First-principles data

## individual N atom on an uncovered TaC(100) substrate
r2SCAN+rVV10 results
shortest adatom–C bond length at the global-minimum site: 1.32 Å
height h at the preferred adsorption site, above the top atom of the clean surface: 1.18 Å
q_Bader at the most stable adsorption site: -1.37 e
size of the adatom's Hirshfeld spin moment at its lowest-energy binding site: 0.00 Bohr magnetons